Crystal  Case  Functional  Remark  Log10 of the uptake rate on Ru(0001) over that on HfO2 (150 °C)  Log10 of the uptake rate on Ru(0001) over that on HfO2 (250 °C)  Log10 of the uptake rate on Ru(0001) over that on HfO2 (350 °C)
clean Ru(0001) vs. amorphous HfO2 with 6.7 OH/nm²  initial uptake of (cyclopentadienyl)tris(dimethylamido)hafnium after the inhibitor diethyl sulfide (100 Pa; a layer with a one-molecule gap in each cell wherever it stays), precursor pressure at the surface 10 Pa  transition-state theory on r2SCAN+rVV10 (no better than guessing on published processes)  this method missed its lab check on sticking probabilities; first steps on ideal surfaces, not a film's selectivity; one patch of a glass that a learned potential made; this approach missed its lab check on selectivity; uptake on Ru(0001) is rough  0.0  0.0  -0.6